formula, symmetry, functional, remark, magnetic moment per atom [μB per atom]
Pt2B, No. 194, BEEF-vdW, -, 0.0
bcc molybdenum, -, revPBE+D3, -, 0.0
α-manganese sulphate, -, optB86b-vdW, in its own antiferromagnetic order, 0.0
Mn3Al2Si3O12, No. 230, PBE, in its own antiferromagnetic order, 0.0
LaTi2Al20, No. 227, r²SCAN+rVV10, -, 0.0
perovskite RbMnF3, Pm-3m, r2SCAN, in its own antiferromagnetic order, 0.0
tetragonal pentavanadium trisilicide, -, r²SCANh, -, 0.0
TmPt2, No. 227, B3LYP, 4f moments left out, 0.1